Simulation summary

[DFT-PBE] SnGeC2 (P2_1/m): formation energy from the elements = 0.66 eV per atom
[WC] full-Heusler Ni2MnSb (remark: doubtful: it includes the strain energy of another functional's geometry): formation energy from the elements = -0.09 eV per atom